Calculated properties

Task: estimate the phonons alone in r²SCAN, at 300 K result for Ag6PdLi [Fm-3m, #225] (spin-orbit: if heavy).
Answer: phonon-limited electrical resistivity at room temperature (r2SCAN, including any spin-orbit correction) 3.75 μΩ·cm and conduction-electron mean free path at room temperature calculated with r2SCAN plus any correction for spin-orbit interaction 41.8 nm